Simulation summary

compound & case & method & weight of Ga-centered 4s orbitals in the rearranged anion's excess-electron orbital [%] & weight of Ga-centered 4p orbitals in the rearranged anion's excess-electron orbital [%] & weight of Cl-centered 3p orbitals in the rearranged anion's excess-electron orbital [%] & weight of N-centered 2p orbitals in the rearranged anion's excess-electron orbital [%] & attached-electron orbital fraction outside the space of occupied free-atom shells at the rearranged anion geometry [%] & r.m.s. radius of the captured electron's orbital in the anion after structural rearrangement [Å] \\
\hline
gaseous GaCl2(Me-amd) & name: dichloro(N,N'-dimethylacetamidinato)gallium & ωB97M-V//ωB97X-D3(BJ) & 33 & 25 & 21 & 8 & 7 & 2.1 \\